Simulation summary

r2SCAN+rVV10 gives non-crystalline silicon aluminum strontium oxynitride (Al/(Si+Al+Sr) = 0.35, Sr/(Si+Al+Sr) = 0.15, N/(N+O) = 0.11) (remark: a learned potential made the glass) a Cahill–Pohl κ$_{min}$ at 300 K of 1.1 W m⁻¹ K⁻¹, a high-temperature minimum thermal conductivity (Cahill model) of 1.3 W m⁻¹ K⁻¹, a longitudinal acoustic velocity of 6.08 km s⁻¹ and a shear sound velocity of 3.45 km s⁻¹.
r2SCAN+rVV10 gives non-crystalline Zr$_{0.55}$Si$_{0.36}$Ta$_{0.09}$O$_{2.045}$ (remark: a learned potential made the glass) a Cahill–Pohl κ$_{min}$ at 300 K of 0.97 W m⁻¹ K⁻¹, a high-temperature minimum thermal conductivity (Cahill model) of 1.1 W m⁻¹ K⁻¹, a longitudinal acoustic velocity of 5.30 km s⁻¹ and a shear sound velocity of 2.85 km s⁻¹.
r2SCAN+rVV10 gives non-crystalline Ge$_{0.34}$Sb$_{0.13}$Te$_{0.23}$S$_{0.3}$ (remark: a learned potential made the glass; its conductivities tend to be high) a Cahill–Pohl κ$_{min}$ at 300 K of 0.34 W m⁻¹ K⁻¹, a high-temperature minimum thermal conductivity (Cahill model) of 0.35 W m⁻¹ K⁻¹, a longitudinal acoustic velocity of 2.75 km s⁻¹ and a shear sound velocity of 1.53 km s⁻¹.
r2SCAN+rVV10 gives amorphous Hf54Si24Al11Ti11 oxide (remark: a learned potential made the glass) a Cahill–Pohl κ$_{min}$ at 300 K of 0.94 W m⁻¹ K⁻¹, a high-temperature minimum thermal conductivity (Cahill model) of 1.1 W m⁻¹ K⁻¹, a longitudinal acoustic velocity of 4.87 km s⁻¹ and a shear sound velocity of 2.67 km s⁻¹.